Calculated properties

## Cu2B3S2 (I4/m)
PBE results
density: 3.32 g/cm³
energy above competing phases: 140 meV/atom
cohesive energy: 4.62 eV/atom
states at Fermi level: 0.50 per eV per atom